Calculated properties

formula  system  theory  remark  transition-state energy relative to the separated reactants [eV]  activation energy from the adsorbed state [eV]  E(adsorbed products) − E(separated reactants) [eV]  ΔEr for non-interacting reactants going to non-interacting products [eV]
amorphous SiO2 with 4.1 OH per nm²  reaction O-H* + MoF6 → O-MoF5* + HF at a full inhibitor layer of ethanol (bound by EtOH + OH* → C2H5O* + H2O; 3.4 per nm²), 1.45 nm² cell  r²SCAN+rVV10  not checked against measurements; one patch of a glass that a learned potential made; the slab has a lower form  1.03  1.45  0.12  0.53